Simulation summary

According to r2SCAN+rVV10, VN (100)/Cu (111), lattice match 3 has a work per unit area to separate the interface into two free surfaces of 1.70 J m-2, a shortest film–substrate distance of 2.13 Å and a contact potential of -1.12 eV.
At the r2SCAN+rVV10 level, Pm-3m TmMg(100) on Pmc21 AlGaN2(100) [wurtzite (11-20)] (remark: this method failed a lab check: work of separation) shows a work per unit area to separate the interface into two free surfaces of 3.84 J m-2.
According to r2SCAN+rVV10, BaSnF6 (01-12)/AlF3 (01-12) has a work per unit area to separate the interface into two free surfaces of 0.832 J m-2, a shortest film–substrate distance of 1.85 Å and an interface dipole potential step ΔV of -1.66 eV.
According to r2SCAN+rVV10, ZnPdF6 (0001)/ZrS2 (0001) has a work per unit area to separate the interface into two free surfaces of 0.293 J m-2, a shortest film–substrate distance of 2.88 Å and an interface dipole potential step ΔV of 1.56 eV.
According to r2SCAN+rVV10, I-42d AgInSe2(101) on I-42d CuBSe2(101) has a work per unit area to separate the interface into two free surfaces of 0.687 J m-2, a shortest film–substrate distance of 2.33 Å and an interface dipole potential step ΔV of 0.370 eV.
At the r2SCAN+rVV10 level, ZnF2 (110)/ZnTe (110) shows a work per unit area to separate the interface into two free surfaces of 0.286 J m-2, a shortest film–substrate distance of 2.14 Å and an interface dipole potential step ΔV of 0.526 eV.
At the r2SCAN+rVV10 level, P63/m Ti3Se4(10-10) on Fm-3m NaBr(110) (remark: this method failed a lab check: work of separation) shows a work per unit area to separate the interface into two free surfaces of 0.531 J m-2.
According to r2SCAN+rVV10, SrS (100)/Hf2N2S (0001) has a work per unit area to separate the interface into two free surfaces of 0.738 J m-2, a shortest film–substrate distance of 2.68 Å and an interface dipole potential step ΔV of -1.92 eV.
At the r2SCAN+rVV10 level, SnNb2O6 (100)/rhombohedral LaAlO3 (0001) shows a work per unit area to separate the interface into two free surfaces of 1.04 J m-2, a shortest film–substrate distance of 2.15 Å and an interface dipole potential step ΔV of 0.308 eV.
At the r2SCAN+rVV10 level, LaOBr (001)/PbZrO3 (001) shows a work per unit area to separate the interface into two free surfaces of 0.471 J m-2, a shortest film–substrate distance of 3.02 Å and an interface dipole potential step ΔV of -0.617 eV.
At the r2SCAN+rVV10 level, Na2Te (111)/K2Te (111) shows a work per unit area to separate the interface into two free surfaces of 0.244 J m-2, a shortest film–substrate distance of 3.18 Å and an interface dipole potential step ΔV of 0.396 eV.
At the r2SCAN+rVV10 level, Fm-3m LaN(100) on P4/nmm SrTiN2(001) shows a work per unit area to separate the interface into two free surfaces of 1.77 J m-2, a shortest film–substrate distance of 2.60 Å and an interface dipole potential step ΔV of 0.950 eV.
At the r2SCAN+rVV10 level, Mg (0001) deposited on YF3 (111) (remark: this method failed a lab check: a work of adhesion's change between two substrates) shows a reversible work per unit area to separate the interface into two free surfaces of 0.500 J m-2, a W_adh (upper limit 2 × metal surface energy) of 0.499 J m-2 and a contact angle of 104 deg.
At the r2SCAN+rVV10 level, NaF (100)/Ca4As2O (001) shows a work per unit area to separate the interface into two free surfaces of 0.595 J m-2, a shortest film–substrate distance of 2.32 Å and an interface dipole potential step ΔV of -1.40 eV.
At the r2SCAN+rVV10 level, Cu (100)/CaTiO3 (010) (remark: this method failed a lab check: work of separation) shows a work per unit area to separate the interface into two free surfaces of 1.13 J m-2.
According to r2SCAN+rVV10, BaAgSb (0001)/InP (111)B has a work per unit area to separate the interface into two free surfaces of 1.27 J m-2, a shortest film–substrate distance of 2.85 Å and an interface dipole potential step ΔV of -2.94 eV.